Calculated properties

compound & case & theory & remark & result \\
\hline
aminated m-HfO2(001) with 3.8 bridging NH2/nm² and 3.8 bridging OH/nm² & O atom (in CHO2; bonded to C, and to 2 Hf of the surface) of reacted HCOOH (split into CHO2 (on Hf) and H (on N)), surface coverage 0.95 nm⁻² & r²SCAN+rVV10 & the surface is metastable, as it has a lower form; other products may be lower & bond length O-C 1.29 Å; shortest bond length O-Hf (to the surface) 2.36 Å; longest bond length O-Hf (to the surface) 2.37 Å; height above the adsorbate-free surface's top heavy atom 0.0 Å \\
hydroxylated (0001) surface of wurtzite ZnO with 5.6 bridging OH groups per nm² & O atom (bonded to C; accepting an H bond from O) of intact adsorbed acetylacetone (enol), surface coverage 0.92 nm⁻² & r²SCAN+rVV10 & the slab has an unscreened polarization field; at best metastable, as a reacted form is lower; a bond of the surface opens & bond length O-C 1.28 Å; hydrogen-bond length from H to its acceptor (accepted from O) 1.60 Å; height above the adsorbate-free surface's top heavy atom 1.0 Å \\